Computed values

a-InGaZnO4 (cooling rate 270 K/ps), O atom (neighbours Ga at 1.84 Å (which has 4 O), Ga at 1.92 Å (4 O), In at 2.24 Å (5 O), In at 2.46 Å (6 O); 3.13 Å from the defect) at an O vacancy (charge +2; the missing O was bonded to 1 In, 1 Ga and 1 Zn; nearest metals Zn at 1.7 Å, In at 2.1 Å, Ga at 2.9 Å, Zn at 3.2 Å and Zn at 3.5 Å); r2SCAN (remark: not checked against measurements; a learned potential made the glass; includes a lasting rearrangement of the glass; without the cell's charged background, about 0.2 eV higher per unit of positive charge; with the core hole its sign may differ); initial-state O 1s core-level shift (CLS) from the mean O binding energy in the defect-free film: 1.08 eV; initial-state ΔBE(O 1s) vs. the same atom without the defect: 1.09 eV